- low-density a-InGaZnO$_4$ model with ρ = 5.24 g·cm⁻³, In atom (bonded to 5 O; 2.59 Å from the defect) at interstitial H (charge +1; as a hydroxyl; nearest metals In at 2.6 Å, In at 2.6 Å, In at 2.9 Å, Ga at 3.1 Å and In at 3.1 Å): LAK on r2SCAN geometries (remark: such values missed their lab check, which had only other elements; a learned potential made the glass) quadrupole coupling C_Q of ¹¹⁵In 214 MHz